Sr2TiNbO6 in P4/mmm; r²SCAN; electronic density of states near the Fermi level (within about 0.2 eV): 0.196 states/eV per atom